{"formula": "AlB2-type YB2", "sg": "P6/mmm", "case": "-2% uniaxial strain along [11-20]", "xc": "LDA", "density of states N(E) averaged over approximately E_F ± 0.2 eV [states/eV per atom]": 0.343, "average Fermi velocity [10⁵ m/s]": 5.915}